Calculated properties

| Compound | Symmetry | System | Method | Remark | Result |
|---|---|---|---|---|---|
| non-crystalline In–Ga–Zn oxide with [In]:[Ga]:[Zn] = 2:1:3 | - | 12 Ga atoms, undefected host, quenched structure no. 3 | r²SCAN | not checked against measurements; a learned potential made the glass | σ of the initial-state Ga 1s CLS over atoms 0.23 eV; most negative deviation of the initial-state gallium 1s binding energy from its mean -0.52 eV; largest positive deviation of the initial-state Ga 1s core-electron binding energy (CEBE) from its mean over the atoms 0.28 eV |
| a bilayer of SnSSe (S-Sn-Se from the bottom) on SnS2 in AbC CaB stacking | - | sites lettered from the bottom, anions in capitals, strained to a common lattice | rev-vdW-DF2 | not checked against measurements | electrostatic potential offset between vacuum plateaus (top minus bottom) 321.9 mV |
| InGaZnO4 glass | - | one Ar atom, at one cell's bottleneck, in a ring of 3 Ga, 2 In and 5 O atoms, centred 1.79 Å from the nearest atom of the undisturbed glass, closest contact Ar to O 2.47 Å, at the transition state | r2SCAN+rVV10 | a learned potential made the glass; bonds of the glass change; a lower path may be missing | rigid-host harmonic ω_max of the guest 330 cm-1; 2nd highest harmonic vibrational wavenumber of the guest in the rigid glass 240 cm-1 |
| β-MoSi2 | P6222 | interstitial Pt, with the pure elements as reservoirs | r2SCAN with HSE06 band edges | an unsure finite-size correction; a lower state may be missing; not checked against measurements | formation energy with the Fermi level at midgap 3.96 eV; defect charge state q (EF at midgap) 0.00 e |
| zinc blende AlN with Li on 4.17% of the cation sites and Hf on 8.33% of the cation sites | - | stress-free, one quasi-random Al42Hf4Li2N48 cell | DFT-LDA | not checked against measurements | E − Ewz 85.0 meV per formula unit |
| Ga on In's site beside a vacancy of Se in free-standing monolayer InSe | - | - | r2SCAN+rVV10 | such values missed their lab check | charge-state transition level (0/−) referenced to the VBM 1.91 eV; charge-state transition level (0/−) under the CBM 0.16 eV; ε(0/-1) − E_vac -4.36 eV; charge-state transition level (−/2−) referenced to the VBM 2.63 eV; charge-state transition level (−/2−) under the CBM -0.55 eV; ε(-1/-2) − E_vac -3.64 eV |
| (10-10)-oriented GaN whose outermost Ga atoms each carry one NH2 and whose outermost N atoms each carry one H | - | Mo atom (bonded to 2 O and 2 Cl, and to 2 N of the surface) of intact adsorbed MoO2Cl2, areal coverage of 1.01 per square nanometer | PBEsol ΔSCF on r2SCAN+rVV10 geometries | not checked against measurements; less sure, as electrons probably drifted into a level that the hole pulls down; less sure for a transition metal in a compound | Mo 3d5/2 binding energy shift with respect to Mo bound to 2 O and 2 Cl atoms in gaseous MoO2Cl2 -3.47 eV |
| cubic trinickel silicide (Ni3Si) | Pm-3m | Ta-for-Si substitution (TaSi) | r²SCAN | not checked against measurements | heat of solution of tantalum (references: bulk Ta and bulk Si) 0.73 eV |
| distorted cubic TaN(100) without adsorbates | - | surface Ta atom (bonded to 5 N, and to Cl of the adsorbate; 0.6 Å below the adsorbate-free surface's top heavy atom) beside intact adsorbed AlMe2Cl, areal coverage of 0.65 per square nanometer | RPBE ΔSCF on r2SCAN+rVV10 geometries | its lab check passed, but had no case like this; the thin slab distorts; the surface is metastable, as it has a lower form; the slab is probably too thin, so it may be 0.4 eV off; its calibration, in a metal, may not carry over | binding energy of the Ta 4f7/2 photoemission line (zero at the Fermi level, calibrated using one measured line) 23.78 eV |
| unmodified tantalum (110) | - | ordered monolayer of the thiol C12H23F3S (R-SH → RS* + ½ H2, R = 12,12,12-trifluorododecyl), packing density 3.72 molecules/nm², 2 per supercell | BEEF-vdW on rev-vdW-DF2 geometries | this kind of calculation missed its lab check; such changes were mostly too negative | WF shift vs. uncoated substrate -1.09 eV |
| LaAlO3 glass | - | reaction Al-O + H2S → Al-SH + H-O of one molecule with one Al-O bond, one reaction site chosen for a low transition state: 1.73 Å bond, attacked Al 4-fold coordinated by O, leaving O linked to 2 Al and 1 La, making angles of 114° and 138° with the bond | r2SCAN on r2SCAN+rVV10 geometries | barely checked against measurements; a learned potential made the glass; other bonds change too; probably about 0.2 eV too low, to judge by coupled cluster on molecules; the search is unsure in glasses with a metal; the attacked bond doesn't fully break; includes a lasting rearrangement of the glass | saddle-point energy (isolated molecule + pristine glass taken as zero) 1.49 eV |
| cyclic C(CHCH3)CHCHCHCH adsorbed on the Rh(100) surface | - | - | optB88-vdW//rev-vdW-DF2 | the same calculation in rev-vdW-DF2 missed its lab check on binding energies | free energy of adsorption with harmonic vibrational contributions at 200 °C and 10 Pa -2.46 eV; free energy of adsorption with harmonic vibrational contributions at 300 °C and 10 Pa -2.16 eV; free energy of adsorption with harmonic vibrational contributions at 400 °C and 10 Pa -1.86 eV |